DFT results

At the SevenNet-l3i5 (machine-learned potential) level, ordered Hf0.5Zr0.5O2 (Pc) shows a cell volume per atom of 11.6 A^3/atom.
At the PBEsol level, a Sb atom occupying a Si lattice site in C2 Si1 Ti1 (R3m) (substituted fraction x = 1/7) shows a unit-cell edge length a of 3.196 Å, a length of lattice vector c of 16.19 Å, an average nearest-neighbor distance at the 4-coordinate dopant site of 2.123 Å and a ΔV/V (per-atom volumes) of 3.035 %.
At the r2SCAN+D3(BJ) level, a two-dimensional crystal of Mo1 Se1 Te1 (Pmn2_1) (1L) (remark: doubtful) shows an ionisation energy of 5.11 eV.
According to WC, the (110) surface of zinc-blende InP (F-43m) (10.5 Å film) (remark: doubtful: it includes the strain energy of another functional's geometry) has a surface formation energy of 0.67 J/m2. As measured, it has a surface energy of 0.86 J/m² ((110) face, fracture surface energy).
At the PBEsol level, the (100) surface of Sc2O3 (C2/m) (16.9 Å film) shows an electron affinity of 2.80 eV.
At the PBE level, an I atom occupying a Se lattice site in ordered W0.5Mo0.5SeTe (P-6m2) (substituted fraction x = 1/8) (remark: doubtful: it includes the strain energy of another functional's geometry) shows a substitution energy of 1.88 eV.
At the PBE level, a neutral Sn vacancy defect (next to 2 Si and 2 Sn) in Ge1 Si3 Sn2 (Imm2) (pure-element reservoirs, 30-atom supercell) shows an E_form of 0.85 eV.
According to r2SCAN, In3PAsSb (Cm) has a cell volume per atom of 29.6 A^3/atom.